formula & space group & case & method & result \\
\hline
rhombohedral Al1 Ni8 Ta3 & R3m, no. 160 & - & PET-OMat-S (machine-learned potential) & elastic stiffness coefficient c44 74.91 GPa \\
hexagonal indium monosulfide (InS) & P-6m2, no. 187 & at the lattice parameters of InSe & PET-OMat-S+D3(BJ) (machine-learned potential) & elastic stiffness coefficient c44 6.00 GPa; Voigt-Reuss-Hill Poisson ratio ν_VRH 0.186 \\